DFT results

Formula  Space group  System  Theory  Remark  Result
m-Hf₀.₅Zr₀.₅O₂ (011) slab in vacuum (P21/c, 10 cation layers)  -  alternating Hf/Zr atomic layers, clean surfaces  r2SCAN on r2SCAN+rVV10 geometries  not checked against measurements  surface energy (mean of both faces) 1.67 J/m2; energy relative to the bulk monoclinic (P21/c) phase 391.1 meV per cation; magnitude of the difference between its faces' vacuum levels 0.02 eV
unsupported 6-cation-layer ZrO₂ (101) slab cleaved from the tetragonal P42/nmc phase  -  (a, b, c) = (3.6, 3.6, 5.2) Å for indexing, bare slab in a (1 × 2) simulation cell  one-shot HSE06 on r2SCAN+rVV10 orbitals and geometries  not checked against measurements  surface energy (mean of both faces) 1.12 J/m2; energy relative to the bulk monoclinic (P21/c) phase 362.0 meV per cation; energy of the crystal that it was cut from relative to the bulk monoclinic (P21/c) phase 96.6 meV per cation
freestanding (010)-oriented HfO₂ thin film 4 cation layers thick, cut from the ferroelectric orthorhombic Pca2_1 phase  -  bare slab, polar direction along c  r2SCAN+rVV10  not checked against measurements; it may have no barrier to the lower form; only metastable  surface energy (mean of both faces) 2.31 J/m2; energy relative to the bulk monoclinic (P21/c) phase 994.7 meV per cation; energy above the lowest structure found for this film 141 meV per cation; magnitude of the difference between its faces' vacuum levels 0.00 eV
a free-standing (101) film of 4 cation layers cut from rutile (P42/mnm) SnO2  -  bare  PBEsol on r2SCAN+rVV10 geometries  not checked against measurements  surface energy (mean of both faces) 1.55 J/m2; energy relative to the bulk rutile (P42/mnm) phase 657.7 meV per cation; magnitude of the difference between its faces' vacuum levels 0.00 eV
NiSi  Pnma  (201) surface, outer planes as cut: Si/Ni/Ni/Si at depths of 0.0/0.1/0.9/1.0 Å, axes: 5.2 × 3.4 × 5.6 Å  optB88-vdW//rev-vdW-DF2  not checked against measurements  surface energy 2.12 J/m2
unsupported w-AlN(10-10) film (P6_3mc, 6 cation layers)  -  (2×1) cell, 1 H₂O(ads)/31 Å² on each side  r2SCAN on r2SCAN+rVV10 geometries  the same calculation in r2SCAN+rVV10 missed its lab check  surface energy (mean of both faces, relative to the crystal and free H2O at 0 K) 0.44 J/m2; energy change from the bare film (per H2O taken up, negative if favorable) -3.861 eV
free-standing β-Ga₂O₃ (001) slab (C2/m phase) with 6 cation layers  -  2×1 slab supercell, top and bottom each binding 1 NH₃ per 37 Å² cell, (hkl) in the 12.2 × 3.0 × 5.8 Å setting  r2SCAN on r2SCAN+rVV10 geometries  not checked against measurements  surface energy (mean of both faces, relative to the crystal and free NH3 at 0 K) 0.74 J/m2; energy relative to the bulk β (C2/m) phase and free NH3 at 0 K 142.9 meV per cation; energy change from the bare film (per NH3 taken up, negative if favorable) -2.036 eV
Ni2Al3  P-3m1  (01-11) surface, outer planes as cut: Al/Ni/Al/Ni at depths of 0.0/0.4/0.9/1.4 Å, axes: 4.0 × 4.0 × 4.9 Å  rev-vdW-DF2  not checked against measurements  surface energy 1.79 J/m2